1. carborundum (P6₃mc, no. 186), Li_i at the 90° Si-core Shockley partial in the basal plane, 4H polytype, Burgers vector 1/3⟨1-100⟩, line along ⟨11-20⟩, glide plane (0001), core structure: glide set, with the single-period reconstruction, one defect per 12.3 Å of line: HSE06 on r2SCAN geometries (remark: the same calculation in r2SCAN missed its lab check in Si; the clean core has a lower form, which was corrected for) binding energy to the dislocation in charge state +1 (positive = attractive) 0.33 eV
2. GaP (F-43m), Cu on Ga's site at the P core of the Lomer edge dislocation, Burgers vector 1/2⟨110⟩, line along ⟨110⟩, glide plane (001), core structure: 5/7 ring, one defect per 15.4 Å of line: HSE06 on r2SCAN geometries (remark: the same calculation in r2SCAN missed its lab check in Si; includes the potential of a charged line, which depends on the cell; the crystal between the cell's cores is strongly sheared) segregation energy to the dislocation with E_F at VBM + 0.37 eV, sign chosen so that positive means attraction 0.97 eV, segregation energy to the dislocation with E_F at VBM + 1.59 eV, sign chosen so that positive means attraction 1.38 eV
3. gallium monoarsenide (F4̄3m, no. 216), Sb_As substitutional defect in the As core of a 60° full dislocation, Burgers vector 1/2⟨110⟩, line along ⟨110⟩, glide plane (111), core structure: glide set, with a 5/7 ring and a single period, one defect per 16.0 Å of line: dielectric-dependent r2SCAN hybrid on r2SCAN geometries (remark: the same calculation in r2SCAN missed its lab check in Si) binding energy to the dislocation in charge state 0 (positive = attractive) 0.39 eV
4. elemental tantalum (Im3̄m, no. 229), interstitial hydrogen atom at the 1/2⟨111⟩ screw dislocation, Burgers vector 1/2⟨111⟩, line along ⟨111⟩, one defect per 8.5 Å of line: PBEsol (remark: the same calculation in r2SCAN missed its lab check; only the best place tried, as it's hardly bound or is repelled) E_b to the dislocation, positive if attractive 0.00 eV
5. elemental silicon (Fd3̄m, no. 227), Hf replacing Si at a full screw dislocation, Burgers vector 1/2⟨110⟩, line along ⟨110⟩, core structure: glide set, reconstructed with a double period, one defect per 15.4 Å of line: dielectric-dependent r2SCAN hybrid on r2SCAN geometries (remark: the same calculation in r2SCAN missed its lab check) binding energy to the dislocation in charge state 0 (positive = attractive) 1.66 eV
6. gallium mononitride (P6₃mc, no. 186), Li interstitial at a threading edge dislocation, Burgers vector 1/3⟨11-20⟩, line along [0001], glide plane (1-100), core structure: 8 ring, one defect per 10.4 Å of line: HSE06 on r2SCAN geometries (remark: the same calculation in r2SCAN missed its lab check in Si; the clean core has a lower form, which was corrected for; the core shifts or is rebuilt, so it depends on the defects' spacing) binding energy to the dislocation in charge state +1 (positive = attractive) 2.18 eV
7. indium monophosphide (F4̄3m, no. 216), Mn_In substitutional defect in the In core of a 60° full dislocation, Burgers vector 1/2⟨110⟩, line along ⟨110⟩, glide plane (111), core structure: glide set, with a 5/7 ring and a single period, one defect per 16.7 Å of line: r2SCAN (remark: this method missed its lab check in Si; includes the potential of a charged line, which depends on the cell) segregation energy to the dislocation with E_F at VBM + 0.22 eV, sign chosen so that positive means attraction 0.50 eV, segregation energy to the dislocation with E_F at VBM + 0.89 eV, sign chosen so that positive means attraction 0.26 eV
8. platinum (Fm3̄m, no. 225), Pt_i at the 1/2⟨110⟩ 60° dislocation, Burgers vector 1/2⟨110⟩, line along ⟨110⟩, glide plane (111), one defect per 8.3 Å of line: PBEsol (remark: the same calculation in r2SCAN missed its lab check in other metals; may not be converged with the cell's size) E_b to the dislocation, positive if attractive 5.05 eV
9. AlSb (F-43m), Ga on Al's site at the Sb core of the 90° Shockley partial, Burgers vector 1/6⟨112⟩, line along ⟨110⟩, glide plane (111), core structure: glide set, with the double-period reconstruction, one defect per 17.5 Å of line: HSE06 on r2SCAN geometries (remark: the same calculation in r2SCAN missed its lab check in Si) segregation energy to the dislocation with E_F at VBM + 0.31 eV, sign chosen so that positive means attraction 0.03 eV, segregation energy to the dislocation with E_F at VBM + 1.01 eV, sign chosen so that positive means attraction 0.24 eV
10. Ge (Fd-3m), W on Ge's site at the 30° Shockley partial, Burgers vector 1/6⟨112⟩, line along ⟨110⟩, glide plane (111), core structure: glide set, with its core atoms paired along the line, one defect per 16.1 Å of line: HSE06 on r2SCAN geometries (remark: the same calculation in r2SCAN missed its lab check in Si; an electronic state is unsure) binding energy to the dislocation in charge state 0 (positive = attractive) 0.28 eV
11. boron nitride (F4̄3m, no. 216), Ni replacing B at a full screw dislocation, Burgers vector 1/2⟨110⟩, line along ⟨110⟩, lowest core structure found, one defect per 10.2 Å of line: r2SCAN (remark: this method missed its lab check in Si) segregation energy to the dislocation with E_F at VBM + 1.66 eV, sign chosen so that positive means attraction 1.88 eV, segregation energy to the dislocation with E_F at VBM + 3.68 eV, sign chosen so that positive means attraction 2.07 eV
12. zinc monoxide (P6₃mc, no. 186), Cd replacing Zn at a mixed edge–screw threading dislocation with an a+c Burgers vector, Burgers vector 1/3⟨11-23⟩, line along [0001], glide plane (1-100), lowest core structure found, one defect per 10.4 Å of line: dielectric-dependent r2SCAN hybrid on r2SCAN geometries (remark: the same calculation in r2SCAN missed its lab check in Si; may not be converged with the cell's size) binding energy to the dislocation in charge state 0 (positive = attractive) 0.62 eV
13. aluminium arsenide (F4̄3m, no. 216), silicon on the arsenic sublattice at the Al-core 90° Shockley partial dislocation, Burgers vector 1/6⟨112⟩, line along ⟨110⟩, glide plane (111), core structure: glide set, with the double-period reconstruction, one defect per 16.1 Å of line: r2SCAN (remark: this method missed its lab check in Si; includes the potential of a charged line, which depends on the cell) segregation energy to the dislocation with E_F at VBM + 0.78 eV, sign chosen so that positive means attraction 0.92 eV, segregation energy to the dislocation with E_F at VBM + 1.29 eV, sign chosen so that positive means attraction 0.07 eV
14. aluminium nitride (P6₃mc, no. 186), substitutional Co on the Al site at a pure-screw threading dislocation (b = c), Burgers vector [0001], line along [0001], lowest core structure found, one defect per 10.0 Å of line: HSE06 on r2SCAN geometries (remark: the same calculation in r2SCAN missed its lab check in Si) segregation energy to the dislocation with E_F at VBM + 1.8 eV, sign chosen so that positive means attraction 2.05 eV, segregation energy to the dislocation with E_F at VBM + 3.94 eV, sign chosen so that positive means attraction 1.75 eV
15. zinc telluride (F4̄3m, no. 216), S_Te at the Te core of the 30° Shockley partial dislocation, Burgers vector 1/6⟨112⟩, line along ⟨110⟩, glide plane (111), lowest core structure found, one defect per 17.3 Å of line: r2SCAN (remark: this method missed its lab check in Si) binding energy to the dislocation in charge state 0 (positive = attractive) 0.30 eV
16. GaSb (F-43m), interstitial Cu at the Ga core of the 30° Shockley partial, Burgers vector 1/6⟨112⟩, line along ⟨110⟩, glide plane (111), core structure: glide set, with its core atoms paired along the line, one defect per 17.3 Å of line: HSE06 on r2SCAN geometries (remark: the same calculation in r2SCAN missed its lab check in Si; includes the potential of a charged line, which depends on the cell; an electronic state is unsure) binding energy to the dislocation in charge state +1 (positive = attractive) 0.46 eV